amorphous In-Ga-Zn-O (In:Ga:Zn = 2:1:1), O atom (bonded to 2 In, 1 Ga and 1 Zn at 1.90 to 2.28 Å), defect-free, quenched sample 3 by HSE06 on r2SCAN geometries (remark: such values missed their lab check; a learned potential made the glass) => quadrupole coupling C_Q of ¹⁷O 1.89 MHz
a-InGaZnO4 at a low density of 4.75 g/cm³, O atom (bonded to 2 In and 2 Zn at 1.99 to 2.32 Å), defect-free, quenched sample 8 by r2SCAN with semicore states (remark: such values missed their lab check; a learned potential made the glass) => quadrupole coupling C_Q of ¹⁷O 3.36 MHz
amorphous In-Ga-Zn oxide (In:Ga:Zn = 1:3:2), O atom (bonded to 1 In, 2 Ga and 1 Zn; 2.87 Å from the defect) at an O vacancy (charge +2; the missing O was bonded to 1 In, 1 Ga and 1 Zn; nearest metals In at 2.4 Å, Zn at 2.4 Å, Ga at 3.2 Å, Ga at 3.3 Å and In at 3.4 Å) by r2SCAN (remark: such values missed their lab check; a learned potential made the glass; includes a lasting rearrangement of the glass) => quadrupole coupling C_Q of ¹⁷O -3.02 MHz, field-gradient asymmetry η 0.81
amorphous In-Ga-Zn-O (In:Ga:Zn = 2:3:1), O atom (neighbours Ga at 1.83 Å (which has 4 O), Zn at 1.95 Å (4 O), Zn at 1.98 Å (4 O); 2.85 Å from the defect) at an O vacancy holding one H (charge -1; as H on metal; the missing O was bonded to 1 In, 2 Ga and 1 Zn; nearest metals Zn at 1.5 Å, Ga at 1.8 Å, Ga at 2.1 Å, Zn at 2.6 Å and In at 3.6 Å) by HSE06 on r2SCAN geometries (remark: such values missed their lab check; a learned potential made the glass; metals trap two of the electrons, and in HSE06 such forms are almost never as stable as charge +1) => quadrupole coupling C_Q of ¹⁷O 5.49 MHz, field-gradient asymmetry η 0.20
amorphous In-Ga-Zn oxide (In:Ga:Zn = 3:1:1), O atom (bonded to 3 In; to 4 In without the defect; 3.29 Å from the defect) at an O vacancy holding two H (charge 0; as two H on metals; the missing O was bonded to 3 In and 1 Ga; nearest metals Ga at 1.8 Å, In at 2.3 Å, In at 2.7 Å, In at 2.7 Å and In at 3.4 Å) by LAK on r2SCAN geometries (remark: such values missed their lab check; a learned potential made the glass; the sign means little, as η is near 1) => quadrupole coupling C_Q of ¹⁷O 4.42 MHz
amorphous In-Ga-Zn-O (In:Ga:Zn = 4:2:3), O atom (bonded to 2 In, 1 Ga and 1 Zn at 1.88 to 2.31 Å), defect-free, quenched sample 3 by r2SCAN with semicore states (remark: such values missed their lab check; a learned potential made the glass) => quadrupole coupling C_Q of ¹⁷O 2.53 MHz
amorphous In-Ga-Zn-O (In:Ga:Zn = 5:1:6), O atom (bonded to 2 In, 1 Ga and 1 Zn; 3.12 Å from the defect) at interstitial H (charge -1; as a hydroxyl; nearest metals Zn at 2.4 Å, Zn at 2.5 Å, In at 2.5 Å, Zn at 2.5 Å and In at 2.9 Å) by r2SCAN (remark: such values missed their lab check; a learned potential made the glass; metals trap two of the electrons, and in HSE06 such forms are almost never as stable as charge +1; includes a lasting rearrangement of the glass; the sign means little, as η is near 1) => quadrupole coupling C_Q of ¹⁷O -1.94 MHz, field-gradient asymmetry η 0.98
amorphous In-Ga-Zn-O (In:Ga:Zn = 2:1:3), O atom (bonded to 2 In and 2 Zn at 1.88 to 2.39 Å), defect-free, quenched sample 1 by LAK on r2SCAN geometries (remark: such values missed their lab check; a learned potential made the glass) => quadrupole coupling C_Q of ¹⁷O 3.23 MHz
amorphous In-Ga oxide (In:Ga = 1:2), O atom (bonded to 1 In and 2 Ga; 3.71 Å from the defect) at an O vacancy (charge 0; the missing O was bonded to 1 In and 2 Ga; nearest metals Ga at 1.4 Å, Ga at 2.0 Å, In at 2.1 Å, Ga at 3.4 Å and Ga at 3.4 Å) by LAK on r2SCAN geometries (remark: such values missed their lab check; a learned potential made the glass) => quadrupole coupling C_Q of ¹⁷O -4.51 MHz
amorphous In2O3, O atom (bonded to 4 In; 3.86 Å from the defect) at an O vacancy holding two H (charge 0; as two H on metals; the missing O was bonded to 4 In; nearest metals In at 1.8 Å, In at 2.4 Å, In at 2.5 Å, In at 3.1 Å and In at 3.7 Å) by LAK on r2SCAN geometries (remark: such values missed their lab check; a learned potential made the glass) => quadrupole coupling C_Q of ¹⁷O -1.11 MHz
amorphous In-Ga-Zn-O (In:Ga:Zn = 2:2:1), O atom (bonded to 3 Ga and 1 Zn at 1.90 to 2.02 Å), defect-free, quenched sample 3 by LAK on r2SCAN geometries (remark: such values missed their lab check; a learned potential made the glass) => quadrupole coupling C_Q of ¹⁷O 2.10 MHz
amorphous In-Ga-Zn-O (In:Ga:Zn = 1:4:1), O atom (bonded to 1 In and 3 Ga; 3.70 Å from the defect) at interstitial H (charge +1; as a hydroxyl; nearest metals In at 2.5 Å, In at 2.7 Å, Ga at 3.0 Å, In at 3.2 Å and In at 3.3 Å) by LAK on r2SCAN geometries (remark: such values missed their lab check; a learned potential made the glass) => quadrupole coupling C_Q of ¹⁷O 3.82 MHz
amorphous In-Ga oxide (In:Ga = 1:1), O atom (bonded to 1 In and 2 Ga; to 2 In and 2 Ga without the defect; 3.95 Å from the defect) at interstitial H (charge +1; as a hydroxyl; nearest metals Ga at 2.3 Å, Ga at 2.3 Å, Ga at 2.5 Å, Ga at 2.9 Å and In at 3.2 Å) by r2SCAN (remark: such values missed their lab check; a learned potential made the glass) => quadrupole coupling C_Q of ¹⁷O -3.57 MHz, field-gradient asymmetry η 0.63
amorphous In-Ga-Zn-O (In:Ga:Zn = 1:3:6), O atom (bonded to 1 In, 1 Ga and 1 Zn at 1.85 to 2.12 Å), defect-free, quenched sample 3 by LAK on r2SCAN geometries (remark: such values missed their lab check; a learned potential made the glass) => quadrupole coupling C_Q of ¹⁷O 5.27 MHz
amorphous gallium-zinc oxide (1:5 Ga:Zn), O atom (bonded to 4 Zn; 2.87 Å from the defect) (the higher in coupling of 2 such) at an O vacancy holding two H (charge +2; as one H on metal and a hydroxyl; the missing O was bonded to 2 Ga and 1 Zn; nearest metals Ga at 1.4 Å, Zn at 1.9 Å, Ga at 2.3 Å, Zn at 3.6 Å and Zn at 3.6 Å) by LAK on r2SCAN geometries (remark: such values missed their lab check; a learned potential made the glass; includes a lasting rearrangement of the glass) => quadrupole coupling C_Q of ¹⁷O 1.72 MHz
amorphous In-Ga-Zn-O (In:Ga:Zn = 2:1:2), O atom (bonded to 1 Ga and 3 Zn; 2.70 Å from the defect) at an O vacancy (charge 0; the missing O was bonded to 1 In and 2 Ga; nearest metals Ga at 1.6 Å, Ga at 1.6 Å, In at 2.7 Å, Ga at 3.2 Å and Zn at 3.3 Å) by r2SCAN (remark: such values missed their lab check; a learned potential made the glass; the sign means little, as η is near 1) => quadrupole coupling C_Q of ¹⁷O -1.73 MHz, field-gradient asymmetry η 0.96